r2SCAN+rVV10 gives the point defect Se_N (site 1 of 6) in HfN6TiZr4 (P3m1) (1 out of 18) a density of states within about 0.4 eV of the Fermi level of 0.337 states/eV per atom. GGA-PBEsol predicts that Ir9ScTi2 (P4/mmm) has a density of states within about 0.4 eV of the Fermi level of 0.828 states/eV per atom, a shear modulus (Hill average) of 164.1 GPa, a Young's modulus (Hill average) of 417.6 GPa, an elastic constant C11 of 441.5 GPa, an elastic constant C12 of 238.8 GPa and an elastic constant C13 of 237.9 GPa. HSE06 gives the point defect Cd_In (site 1 of 2) in Ag2In (P-62m) (1 out of 9) (remark: doubtful: the k-mesh, or the interpolation on it, may be too coarse) a density of states within about 0.4 eV of the Fermi level of 0.223 states/eV per atom. HSE06+D3(BJ) predicts that the point defect I_Te in Te2Zr3 (I4/mmm) (1 out of 10) has a density of states within about 0.4 eV of the Fermi level of 0.409 states/eV per atom. r²SCAN predicts that a neutral In vacancy in In2Se (P63/mmc) (24-atom cell) has a density of states within about 0.4 eV of the Fermi level of 0.195 states/eV per atom. r²SCAN predicts that Sc2Zr3TiNb2C8 (C2/m) has a density of states within about 0.4 eV of the Fermi level of 0.167 states/eV per atom and an energy of mixing from ScZr2NbC4 and ScTi2NbC4 in the Imma structure of 16.67 meV/atom. r²SCAN predicts that the point defect Si_In in Al5AsInN5 (P3m1) (1 out of 4) has a density of states within about 0.4 eV of the Fermi level of 0.085 states/eV per atom. MS-B86bl gives Sc4InGeC2 (P-6m2) a density of states within about 0.4 eV of the Fermi level of 0.374 states/eV per atom. r2SCAN+SOC predicts that IrScY (Pnma) has a density of states within about 0.4 eV of the Fermi level of 0.822 states/eV per atom. r²SCAN predicts that Al3W (Fmmm) has a density of states within about 0.4 eV of the Fermi level of 0.613 states/eV per atom. r2SCAN+SOC predicts that a neutral Pt-on-Y antisite in Y2PtN2 (I4/mmm) (25-atom cell) has a density of states within about 0.4 eV of the Fermi level of 0.305 states/eV per atom. r2SCAN+rVV10 predicts that the point defect Ni_Co in CoO2Pt delafossite (Ni doping level: 14.3%) has a density of states within about 0.4 eV of the Fermi level of 0.240 states/eV per atom, a spin polarisation near the Fermi level of 33.80 %, a net spin moment of the cell of 1.757 μB and a largest spin moment on one atom of 1.444 μB. r²SCAN gives NbTa8V5 (Pm) a density of states within about 0.4 eV of the Fermi level of 1.386 states/eV per atom. r²SCAN gives GeLaPtSi (Amm2) a density of states within about 0.4 eV of the Fermi level of 0.339 states/eV per atom, a shear modulus (Hill average) of 56.55 GPa, a Young's modulus (Hill average) of 145.8 GPa, an energy of mixing from LaPtGe2 and LaPtSi2 in the Cmcm structure of 9.424 meV/atom, a Poisson's ratio (Hill average) of 0.289 and a longitudinal speed of sound in a polycrystal of 4.646 km/s. r2SCAN+D3(BJ)-ATM predicts that Sr6Ga9Al13Zn2 (P1) (close pair) has a density of states within about 0.4 eV of the Fermi level of 0.224 states/eV per atom and an interaction energy of the pair (negative for attraction) of -0.079 eV. GGA-PBEsol gives AsCr3 (Pm-3n) a density of states within about 0.4 eV of the Fermi level of 0.870 states/eV per atom.